Computed values

Q: What does PBE give for MnZnS₂ in Cm (-0.5% (001) biaxial strain)?
A: The volume is 20.5 Å^3/atom.

Q: What does PBEsol give for a 2D sheet of germanium(II) selenide?
A: The computed E_g is 0.84 eV.

Q: What does PBEsol give for HfPtSi4 in Amm2?
A: The volume is 15.1 Å^3/atom.

Task: estimate the SevenNet-0 (machine-learned potential) result for NbWMo₂ in Fm3̄m.
Answer: formation enthalpy -0.17 eV atom⁻¹

Task: estimate the PBEsol result for Ag₉In₂Sb in P2/m.
Answer: average nearest-neighbor distance at the 12-coordinate Sb site 2.968 Å

Task: estimate the LDA result for ordered ZrGeSe₀.₅S₀.₅ in P4mm.
Answer: a 3.619 Å, c-axis lattice parameter 8.091 Å, density ρ 6.875 g/cm3 and average nearest-neighbor distance 2.661 Å

Q: What does HSE06 give for In₃BP₂As₂ in Pmm2?
A: The computed E_g is 0.60 eV.

Task: estimate the PBEsol result for copper indium selenide in P4̄m2.
Answer: lowest zone-center optical phonon frequency (negative if imaginary) 49.94 cm^-1

Q: What does PBEsol give for LaScS2Cl2 in R3m (at 6 GPa)?
A: The volume is 21.3 Å^3/atom.

Q: What does PBE give for KAgBrI in R3m (pressurized to 1.5 GPa)?
A: The computed E_g is 2.19 eV.

Q: What does r²SCAN give for LaRu₃Pb₂ in P6/mmm (pressurized to 6 GPa)?
A: The magnetization M is 0.22 μ_B/atom.

Q: What does r²SCAN give for AgCuCr₂O₄ in C2/m (remark: doubtful)?
A: The directionally averaged hole effective mass (harmonic mean) is 2.798 m_0.